| compound | method | remark | E_a,fwd (from the adjacent pre-TS minimum) [eV] | reverse activation energy relative to the adjacent product-side local minimum [eV] |
|---|---|---|---|---|
| the reaction CH3CH2CH2CH2* → CH3CH2CH2CH* + H* on TiN(100) | non-spin-polarized r2SCAN+rVV10//rev-vdW-DF2 in VASP | the same calculation in rev-vdW-DF2 missed its lab check; these minima needn't be the lowest | 1.000 | 0.334 |
| decomposition of adsorbed CCHCO to adsorbed CHC and adsorbed CO on the Mo(110) surface | non-spin-polarized r2SCAN+rVV10//rev-vdW-DF2 in VASP | the same calculation in rev-vdW-DF2 missed its lab check; these minima needn't be the lowest | 0.753 | 1.050 |
| SiClCH3* → SiCH3* + Cl* on NiSi(111) | non-spin-polarized r2SCAN+rVV10//rev-vdW-DF2 | the same calculation in rev-vdW-DF2 missed its lab check; these minima needn't be the lowest | -0.002 | 0.983 |
| reaction CH3C* → CH3* + C* on MnP-type RhSi(011) | non-spin-polarized r2SCAN+rVV10//rev-vdW-DF2 in VASP | the same calculation in rev-vdW-DF2 missed its lab check; these minima needn't be the lowest | 1.818 | 1.354 |
| the reaction Ru(CH2CHCH2)* → Ru* + CH2CHCH2* on Ru(0001) | non-spin-polarized r2SCAN+rVV10//rev-vdW-DF2 in VASP | the same calculation in rev-vdW-DF2 missed its lab check; these minima needn't be the lowest | 0.137 | -0.007 |
| RhCl2* → RhCl* + Cl* on RhAl(110) | non-spin-polarized r2SCAN+rVV10//rev-vdW-DF2 | the same calculation in rev-vdW-DF2 missed its lab check; these minima needn't be the lowest | 0.355 | 0.062 |
| CHCHCC* → CCHCC* + H* on PtSi(011) | non-spin-polarized r2SCAN+rVV10//rev-vdW-DF2 | the same calculation in rev-vdW-DF2 missed its lab check; these minima needn't be the lowest | 1.684 | 1.230 |
| the reaction SiH3CH2CHCH2* → SiH2CH2CHCH2* + H* on CoSi2(111) | non-spin-polarized r2SCAN+rVV10//rev-vdW-DF2 | the same calculation in rev-vdW-DF2 missed its lab check; these minima needn't be the lowest | 0.172 | 0.902 |
| ScBr3* → ScBr2* + Br* on Al3Sc(111) | non-spin-polarized r2SCAN+rVV10//rev-vdW-DF2 in VASP | the same calculation in rev-vdW-DF2 missed its lab check; these minima needn't be the lowest | 0.823 | 0.101 |
| the reaction CHCHCHCCH* → CHCHCHC* + CH* on CoSi(100) | non-spin-polarized r2SCAN+rVV10//rev-vdW-DF2 in VASP | the same calculation in rev-vdW-DF2 missed its lab check; these minima needn't be the lowest | 1.287 | 1.009 |
| the reaction NH* → H* + N* on Al3Ta(110) | non-spin-polarized r2SCAN+rVV10//rev-vdW-DF2 | the same calculation in rev-vdW-DF2 missed its lab check; these minima needn't be the lowest | 1.823 | 0.904 |
| HCOOH* → COOH* + H* on Ir(211) | non-spin-polarized r2SCAN+rVV10//rev-vdW-DF2 in VASP | the same calculation in rev-vdW-DF2 missed its lab check; these minima needn't be the lowest | 0.014 | 1.179 |
| decomposition of adsorbed RhH(CO)4 to adsorbed RhH(CO)3 and adsorbed CO on the Rh(111) surface | non-spin-polarized r2SCAN+rVV10//rev-vdW-DF2 | the same calculation in rev-vdW-DF2 missed its lab check; these minima needn't be the lowest | 0.014 | 0.384 |
| reaction N2* → 2 N* on C54-TiSi2(131) | non-spin-polarized r2SCAN+rVV10//rev-vdW-DF2 in VASP | the same calculation in rev-vdW-DF2 missed its lab check; these minima needn't be the lowest | 0.469 | 1.745 |
| reaction SiHCl3* → SiHCl2* + Cl* on tetragonal WSi2(112) | non-spin-polarized r2SCAN+rVV10//rev-vdW-DF2 | the same calculation in rev-vdW-DF2 missed its lab check; these minima needn't be the lowest | 0.596 | 2.072 |
| reaction cyclo[CH2CH2CH2CH2CH]* → cyclo[CH2CH2CH2CHCH]* + H* on β-Mo2N(001) | non-spin-polarized r2SCAN+rVV10//rev-vdW-DF2 | the same calculation in rev-vdW-DF2 missed its lab check; these minima needn't be the lowest | 0.245 | 0.798 |
| reaction Mo(N(CH3)2)* → Mo(CH3NCH2)* + H* on hexagonal MoSi2(10-11) | non-spin-polarized r2SCAN+rVV10//rev-vdW-DF2 | the same calculation in rev-vdW-DF2 missed its lab check; these minima needn't be the lowest | 0.599 | 0.254 |
| reaction Si2* → 2 Si* on IrAl(110) | non-spin-polarized r2SCAN+rVV10//rev-vdW-DF2 in VASP | the same calculation in rev-vdW-DF2 missed its lab check; these minima needn't be the lowest | 0.145 | 0.857 |
| SiFI3* → SiFI2* + I* on NiSi2(111) | non-spin-polarized r2SCAN+rVV10//rev-vdW-DF2 in VASP | the same calculation in rev-vdW-DF2 missed its lab check; these minima needn't be the lowest | 0.306 | 1.554 |
| reaction NiCl* → Ni* + Cl* on δ-Ni2Si(100) | non-spin-polarized r2SCAN+rVV10//rev-vdW-DF2 | the same calculation in rev-vdW-DF2 missed its lab check; these minima needn't be the lowest | 0.345 | 0.011 |
| CH3C(C)NCHCHN* → CH3CC* + NCHCHN* on NiAl(110) | non-spin-polarized r2SCAN+rVV10//rev-vdW-DF2 | the same calculation in rev-vdW-DF2 missed its lab check; these minima needn't be the lowest | 0.456 | 0.868 |
| the reaction SiH* → H* + Si* on ZrSi2(021) | non-spin-polarized r2SCAN+rVV10//rev-vdW-DF2 in VASP | the same calculation in rev-vdW-DF2 missed its lab check; these minima needn't be the lowest | 0.299 | 0.202 |
| the reaction RuH(PF3)* → Ru(PF3)* + H* on CsCl-type RuSi(110) | non-spin-polarized r2SCAN+rVV10//rev-vdW-DF2 | the same calculation in rev-vdW-DF2 missed its lab check; these minima needn't be the lowest | 0.692 | 0.112 |
| the reaction OH* → H* + O* on NbSi2(10-12) | non-spin-polarized r2SCAN+rVV10//rev-vdW-DF2 in VASP | the same calculation in rev-vdW-DF2 missed its lab check; these minima needn't be the lowest | 0.929 | 0.938 |